Computed values

## a-InGaZnO4 obtained at a quenching rate of 270 K ps⁻¹, O atom (neighbours Zn at 1.91 Å (which has 4 O), Zn at 1.92 Å (4 O), Zn at 1.97 Å (4 O), Zn at 2.08 Å (4 O)), pristine structure from quench run 2, 1 eV line broadening, absolute energy scale set by the measured peak of ZnO
r2SCAN with a full core hole results
remark: not checked against measurements; a learned potential made the glass
peak cross-section of the O K-edge absorption (1st of 3 peaks): 1.41 Mb
peak cross-section of the O K-edge absorption (2nd of 3 peaks): 0.74 Mb
peak cross-section of the O K-edge absorption (3rd of 3 peaks): 0.53 Mb